First-principles data

crystal & space group & theory & result & experiment \\
\hline
TlAuS$_2$ & P4/mbm & DFT (PBEsol) & second-order elastic constant C$_{44}$ 7.55 GPa; Poisson's ratio (Voigt–Reuss–Hill average) 0.333; polycrystalline longitudinal sound velocity 2.422 km/s; S-wave velocity of the polycrystalline material 1.214 km/s; Θ$_D$ (elastic) 140.7 K & - \\
Ni$_2$Co$_3$Fe & P3m1 & SevenNet-0 (machine-learned potential) & second-order elastic constant C$_{44}$ 42.39 GPa; Poisson's ratio (Voigt–Reuss–Hill average) 0.280; polycrystalline longitudinal sound velocity 4.711 km/s; S-wave velocity of the polycrystalline material 2.603 km/s; Θ$_D$ (elastic) 395.9 K & - \\
MgLaPt & P4/nmm & MACE-MPA-0 (machine-learned potential) & second-order elastic constant C$_{44}$ 30.01 GPa; Poisson's ratio (Voigt–Reuss–Hill average) 0.349; polycrystalline longitudinal sound velocity 3.204 km/s; S-wave velocity of the polycrystalline material 1.542 km/s; Θ$_D$ (elastic) 179.8 K & - \\
Ga$_2$MgSe$_4$ & P$\bar{4}$2m & SevenNet-0 (machine-learned potential) & second-order elastic constant C$_{44}$ 21.95 GPa; Poisson's ratio (Voigt–Reuss–Hill average) 0.283; polycrystalline longitudinal sound velocity 3.766 km/s; S-wave velocity of the polycrystalline material 2.071 km/s; Θ$_D$ (elastic) 231.1 K & - \\
Ba3As & R-3m & PET-OMat-S (machine-learned potential) & second-order elastic constant C$_{44}$ 2.81 GPa; Poisson's ratio (Voigt–Reuss–Hill average) 0.323; polycrystalline longitudinal sound velocity 2.289 km/s; S-wave velocity of the polycrystalline material 1.171 km/s; Θ$_D$ (elastic) 101.2 K & - \\
Lu$_2$C$_3$N$_6$ & R32 & DFT (PBEsol) & second-order elastic constant C$_{44}$ 28.49 GPa; Poisson's ratio (Voigt–Reuss–Hill average) 0.358; polycrystalline longitudinal sound velocity 5.154 km/s; S-wave velocity of the polycrystalline material 2.422 km/s; Θ$_D$ (elastic) 328.8 K & - \\
Ga$_{11}$ZnTi$_4$ & P4mm & SevenNet-l3i5 (machine-learned potential) & second-order elastic constant C$_{44}$ 21.69 GPa; Poisson's ratio (Voigt–Reuss–Hill average) 0.386 & - \\
InPd$_2$Sr & R$\bar{3}$m & SevenNet-0 (machine-learned potential) & second-order elastic constant C$_{44}$ 15.75 GPa; Poisson's ratio (Voigt–Reuss–Hill average) 0.331; polycrystalline longitudinal sound velocity 3.551 km/s; S-wave velocity of the polycrystalline material 1.787 km/s; Θ$_D$ (elastic) 205.6 K & - \\
CuAgSr & P$\bar{6}$m2 & PET-OMAD-S (machine-learned potential) & second-order elastic constant C$_{44}$ 22.46 GPa; Poisson's ratio (Voigt–Reuss–Hill average) 0.312; polycrystalline longitudinal sound velocity 3.433 km/s; S-wave velocity of the polycrystalline material 1.796 km/s; Θ$_D$ (elastic) 208.9 K & - \\
AgCuGa2Se4 & I-4 & B3LYP & second-order elastic constant C$_{44}$ 33.02 GPa; Poisson's ratio (Voigt–Reuss–Hill average) 0.296; polycrystalline longitudinal sound velocity 4.010 km/s; S-wave velocity of the polycrystalline material 2.160 km/s; Θ$_D$ (elastic) 245.9 K & - \\
Ta2Ir2Au & P4/mbm & SevenNet-l3i5 (machine-learned potential) & second-order elastic constant C$_{44}$ 60.14 GPa; Poisson's ratio (Voigt–Reuss–Hill average) 0.418 & - \\
Hf$_2$As & P$\bar{6}$2m & PET-OMAD-S (machine-learned potential) & second-order elastic constant C$_{44}$ 79.43 GPa; Poisson's ratio (Voigt–Reuss–Hill average) 0.307; polycrystalline longitudinal sound velocity 4.032 km/s; S-wave velocity of the polycrystalline material 2.129 km/s; Θ$_D$ (elastic) 266.7 K & - \\
Co$_4$RhIr$_3$ & R3m & PET-OMat-S (machine-learned potential) & second-order elastic constant C$_{44}$ 106.0 GPa; Poisson's ratio (Voigt–Reuss–Hill average) 0.274; polycrystalline longitudinal sound velocity 5.367 km/s; S-wave velocity of the polycrystalline material 2.993 km/s; Θ$_D$ (elastic) 422.6 K & - \\
CdPbP2 & I-42d & r2SCAN meta-GGA & second-order elastic constant C$_{44}$ 36.34 GPa; Poisson's ratio (Voigt–Reuss–Hill average) 0.297; polycrystalline longitudinal sound velocity 3.952 km/s; S-wave velocity of the polycrystalline material 2.123 km/s; Θ$_D$ (elastic) 235.0 K & - \\
Mg$_2$SiO$_4$ & P$\bar{3}$m1 & SevenNet-0+D3(BJ) (machine-learned potential) & second-order elastic constant C$_{44}$ 77.24 GPa; Poisson's ratio (Voigt–Reuss–Hill average) 0.251; polycrystalline longitudinal sound velocity 7.972 km/s; S-wave velocity of the polycrystalline material 4.596 km/s; Θ$_D$ (elastic) 694.8 K & Mg2SiO4 (olivine, Pnma): Poisson's ratio 0.24 (single crystal, 298 K, Hill average from single-crystal elastic constants, ultrasonic pulse), longitudinal speed of sound 8.534 km/s; Mg2SiO4 (α (olivine), Pnma): transverse speed of sound 4.992 km/s (polycrystal, 298 K, ultrasonic interferometry); Mg2SiO4 (α, Pnma): Debye temperature 763 K (298 K, from elastic constants) \\
Ir$_9$ZrHf$_2$ & P4/mmm & PET-OMat-S (machine-learned potential) & second-order elastic constant C$_{44}$ 200.7 GPa; Poisson's ratio (Voigt–Reuss–Hill average) 0.256 & - \\